ordered Hf$_{0.75}$Ti$_{0.25}$O$_{2}$ (I$\bar{4}$2m)
functional: LDA
V/N: 10.4 Å³/atom

In$_{2}$AlN$_{3}$ (Cmc2$_{1}$)
functional: HSE06@PBE
calculated E$_{gap}$: 1.85 eV

Ga$_{4}$Al$_{2}$N$_{5}$P (P3m1)
functional: GGA-PBEsol
enthalpy of formation: -0.71 eV/atom

SnSi$_{2}$C$_{3}$ (Imm2)
functional: GGA-PBE
enthalpy of formation: 0.12 eV/atom

4H-tin disulfide, two-dimensional crystal, 1 layer
functional: LDA
electron affinity (EA): 5.54 eV
experiment: SnS2 (P-3m1): electron affinity 4.16 eV (single crystal, 300 K, slight surface contamination, possible band bending, XPS and IPES)

diamond cubic silicon (Fd$\bar{3}$m), (111)-oriented surface, 12.6 Å film, hydrogen-capped
functional: GGA-PBEsol
film thickness t between the outermost non-hydrogen atom centers: 10.15 angstrom
minimum interatomic distance excluding H atoms: 2.347 angstrom

lithium scandate (P4$_{1}$2$_{1}$2), (001)-oriented surface, 6.6 Å film
functional: GGA-PBEsol
valence band maximum below the vacuum level: 5.03 eV

CoAgCu2 (Pmm2), neutral Co-on-Cu antisite (site 1 of 2), 32-atom cell
functional: GGA-PBEsol
average nearest-neighbor outward relaxation at the defect site: -0.017 angstrom
largest atomic shift in the host crystal: 0.075 angstrom

Cs$_{2}$PtH$_{3}$F$_{3}$ (Fmm2), (110)-oriented surface, 12.4 Å film
functional: GGA-PBEsol
surface energy per unit area: 0.15 J/m2

Mg$_{2}$ZnPd (Fm$\bar{3}$m), (110)-oriented surface, 9.1 Å film
functional: rev-vdW-DF2
average DOS within approximately ±0.2 eV of the Fermi level: 0.502 states/eV per atom

YInN$_{2}$ (I4$_{1}$/amd), (001)-oriented surface, 9.3 Å film
functional: GGA-PBEsol
mean nearest-neighbour (NN) spacing: 2.285 angstrom
film thickness t from the outermost nuclear positions: 7.026 angstrom
smallest interatomic separation: 2.242 angstrom

zinc blende mercury telluride, (110)-oriented surface, 7.1 Å film
functional: LDA
electron affinity (EA): 3.82 eV
experiment: HgTe (F-43m): electron affinity 5.5 eV

SnGeSi4 (P3m1), (11-20) surface, 8.1 Å film, hydrogen-capped
functional: HSE06@PBE
calculated direct gap E$_{g}$,dir: 1.791 eV

Hf2S3Se (Cm), sheet, 3 layers
functional: PBEsol+D3(BJ)
electron affinity (EA): 5.29 eV

ferroelectric orthorhombic hafnium oxide, (100)-oriented surface, 5.2 Å film
functional: rVV10
valence band maximum below the vacuum level: 7.54 eV

YbC6 (P63/mmc), neutral N interstitial, 56-atom cell
functional: GGA-PBEsol
largest atomic shift in the host crystal: 0.388 angstrom